Calculated properties

Au2GaInTe4 (No. 23), temperature: 600, bands: hse06, carriers: holes, doping: 19
functional: AMSET without the carriers' screening of phonons (r2SCAN's bands fitted to HSE06's, with spin-orbit coupling)
AMSET hole drift mobility at T = 600 K: 13 cm²/(V s)
AMSET-calculated p-type mobility at 600 K along the axis with the second-highest mobility: 9 cm²/(V s)
ratio of POP to total scattering rate for holes in the pristine crystal at T = 600 K: 76 %
polar optical phonon scattering rate of holes in the pure crystal at 600 K: 97.4 per ps
AMSET carrier mobility at a p-type doping level of 10¹⁹ cm⁻³ and T = 600 K: 10 cm²/(V s)
p-type conductivity at p = 10¹⁹ cm⁻³ and 600 K (AMSET): 17 S/cm